Computed values

PbLu2I2 in R-3m, No. 166, -1.5% biaxial strain in the (0001) plane
functional: r2SCAN+D3(BJ)
volume: 33.1 Å^3/atom

CuInLa2Si2 in P-6m2, No. 187
functional: MS-PBEl
volume: 23.5 Å^3/atom

CuNiAs in P4/nmm, No. 129
functional: SevenNet-l3i5 (machine-learned potential)
remark: doubtful: it relaxed to a cell whose proportions differ from the given one's by over 8%
volume: 13.6 Å^3/atom

ZnLaGe in P4/nmm, No. 129
functional: GGA-PBEsol
volume: 23.1 Å^3/atom

TiSiC2 in P3m1, No. 156, at 3 GPa
functional: r²SCAN
volume: 11.5 Å^3/atom

CuPdCa2P2 in P-6m2, No. 187
functional: GGA-PBEsol
volume: 18.7 Å^3/atom

In2AsN in P4/mmm, No. 123
functional: LAK
volume: 18.9 Å^3/atom

AlB in R3m, No. 160
functional: PET-OMat-S (machine-learned potential)
volume: 11.3 Å^3/atom